DFT results

Calculations on cubic NiGe (P213) (+1% strain applied along the [111] axis) with r²SCAN (remark: doubtful: the average over energy may be far from the value at the Fermi level itself, and can even change the other way) yield a density of states within about 0.2 eV of the Fermi level of 0.384 states/eV per atom.

With MN15-L, we obtain for cubic perovskite NiLaO3 a density of states within about 0.2 eV of the Fermi level of 0.225 states/eV per atom.

Calculations on cubic GaNiPdHf (F-43m) with SCAN yield a density of states within about 0.2 eV of the Fermi level of 0.603 states/eV per atom and a mean Fermi velocity of 4.211 10⁵ m/s.

Calculations on tetragonal RuCoYGe2 (I-4m2) with LAK yield a density of states within about 0.2 eV of the Fermi level of 0.391 states/eV per atom.

With LAK, we obtain for tetragonal Au4Ti (I4/m) (+3% strain applied along the [110] axis) a density of states within about 0.2 eV of the Fermi level of 0.554 states/eV per atom.

With r²SCAN, we obtain for orthorhombic AlCu2Co2Ni (Imm2) (lattice fixed to that of IrCo2Cu2Al) (remark: doubtful: the average over energy may be far from the value at the Fermi level itself, and can even change the other way) a density of states within about 0.2 eV of the Fermi level of 0.658 states/eV per atom.

Calculations on monoclinic ordered Cd0.8Hg0.2O (C2/m) with r²SCAN (remark: doubtful: the average over energy may be far from the value at the Fermi level itself, and can even change the other way) yield a density of states within about 0.2 eV of the Fermi level of 0.265 states/eV per atom.

With PBEsol, we obtain for Au5Ag4Sb (P3m1) a density of states within about 0.2 eV of the Fermi level of 0.270 states/eV per atom.

Calculations on RuIrAg3Al5 (Cm) with r²SCAN yield a density of states within about 0.2 eV of the Fermi level of 0.300 states/eV per atom.

With r²SCAN, we obtain for tetragonal AlRu5Ti4 (P4/mmm) a density of states within about 0.2 eV of the Fermi level of 0.241 states/eV per atom.

With vdW-DF-cx, we obtain for Sr4PdCu3 (Pmm2) a density of states within about 0.2 eV of the Fermi level of 0.480 states/eV per atom.

With PBEsol, we obtain for RhPt2Cu4Ni (I4/mmm) (-1% biaxial strain in the (001) plane) a density of states within about 0.2 eV of the Fermi level of 1.373 states/eV per atom, an energy relative to the unstrained cell of 1.482 meV/atom and a mean in-plane stress, positive in tension of -1.825 GPa.

Calculations on Au3Ga (Immm) with SCAN+rVV10 yield a density of states within about 0.2 eV of the Fermi level of 0.226 states/eV per atom and a mean Fermi velocity of 8.924 10⁵ m/s.

With PBEsol, we obtain for hexagonal PdHfSb (P-62m) (+0.5% (0001) biaxial strain) a density of states within about 0.2 eV of the Fermi level of 0.744 states/eV per atom, an energy relative to the unstrained cell of 0.336 meV/atom and a mean in-plane stress, positive in tension of 0.741 GPa.

Calculations on cubic HgF (Fm-3m) with LDA yield a density of states within about 0.2 eV of the Fermi level of 0.430 states/eV per atom and a mean Fermi velocity of 5.871 10⁵ m/s.

Calculations on cubic CoTa7 (Pm-3) with HSE06 yield a density of states within about 0.2 eV of the Fermi level of 0.569 states/eV per atom.